DFT results

We ran r2SCAN on Ru-site Ni (Ni$_{Ru}$) (site 1 of 3) in monoclinic FeRu$_5$Sc$_6$ (C2/m, no. 12) (1 in 10) and found that its ΔE$_{sub}$ is -0.1 eV. When Ni substituting for Sn in A15 Nb3Sn (Pm-3n) (1 in 8) is calculated with r2SCAN+rVV10, the ΔE$_{sub}$ is 1.5 eV.